1. HgAgCuGeSe3Te [P1]: HSE06 alloy formation enthalpy from the Cm parent compounds Ag2HgGeSe3Te and Cu2HgGeSe3Te 2.196 meV per atom